Simulation summary

Compound; Symmetry; System; Method; Remark; Result
(10-10)-oriented MgZn2-type Os2Sc surface; -; slab thickness = 4.5 Å; DFT-PBEsol; -; electronic density of states near the Fermi level (within about 0.2 eV) 1.486 states/eV per atom
tetragonal SSe; P4/mmm, #123; -; WC; -; "electronic density of states near the Fermi level (within about 0.2 eV) 0.478 states/eV per atom; mean Fermi velocity ⟨v_F⟩ 14.57 10⁵ m/s"
TiPdGe; P-62m; (10-10) surface, 18.9 Å film; DFT-r2SCAN; -; electronic density of states near the Fermi level (within about 0.2 eV) 0.439 states/eV per atom
(110)-oriented half-Heusler AsMnNi surface; -; slab thickness = 10.0 Å; DFT-PBE; -; "electronic density of states near the Fermi level (within about 0.2 eV) 0.386 states/eV per atom; largest local magnetic moment (spin contribution) 3.657 μ_B"
tetragonal CoFe2Ni; P4/mmm, #123; -; DFT (LDA); -; "electronic density of states near the Fermi level (within about 0.2 eV) 1.232 states/eV per atom; mean Fermi velocity ⟨v_F⟩ 2.307 10⁵ m/s; spin polarization near the Fermi level -68.07 %; largest local magnetic moment (spin contribution) 2.524 μ_B"
TiSi; Cmmm; -; DFT-PBE; -; electronic density of states near the Fermi level (within about 0.2 eV) 0.536 states/eV per atom
WGeSi; -; (010) film, about 8 Å thick ({001} on the underlying tetragonal axes), with Pt for the outermost Ge; DFT-PBE; -; electronic density of states near the Fermi level (within about 0.2 eV) 0.685 states/eV per atom
(11-20)-oriented hexagonal HfPSbTi surface; P63mc, #186; slab thickness = 9.3 Å; DFT-PBE; -; electronic density of states near the Fermi level (within about 0.2 eV) 0.542 states/eV per atom
Sn2SiC; R3m; -; DFT-PBE; -; "electronic density of states near the Fermi level (within about 0.2 eV) 0.208 states/eV per atom; mean Fermi velocity ⟨v_F⟩ 3.839 10⁵ m/s"
tetragonal NbRu3Ta2; P4/mmm, #123; -; DFT-PBE; -; electronic density of states near the Fermi level (within about 0.2 eV) 0.745 states/eV per atom
AuInSn2; -; (110) film, about 7 Å thick (on the ordered crystal's own axes); DFT-PBEsol; doubtful; electronic density of states near the Fermi level (within about 0.2 eV) 0.514 states/eV per atom
rock-salt HfN; Fm-3m; -; rVV10; -; "electronic density of states near the Fermi level (within about 0.2 eV) 0.313 states/eV per atom; mean Fermi velocity ⟨v_F⟩ 10.66 10⁵ m/s"